Computed values

An O atom (bonded to 3 In and 1 Zn; 3.77 Å from the defect) at an O vacancy (charge +2; the missing O was bonded to 1 In and 3 Zn; nearest metals Zn at 1.9 Å, Zn at 2.1 Å, In at 2.6 Å, Zn at 2.9 Å and Ga at 3.3 Å) in a-InGaZnO4 cooled at a rate of 270 × 10¹² K/s was studied in LAK on r2SCAN geometries (remark: such values missed their lab check; a learned potential made the glass; includes a lasting rearrangement of the glass), where its oxygen-17 quadrupolar coupling C_Q equals 1.73 MHz.